First-principles data

DFT-LDA run on K2NaRbAg2Bi2 [Pm, monoclinic] finished: heat of formation = -0.3 eV per atom
HSE run on Sc6BiSbPS3 [C2, monoclinic] finished: volume per atom = 20 Å^3/atom
HSE run on VNi2Ga [Fm-3m] finished: calculated bandgap energy = 0.0 eV
HSE run on Zn2SeTe [P3m1], at 1 GPa finished: volume per atom = 26 Å^3/atom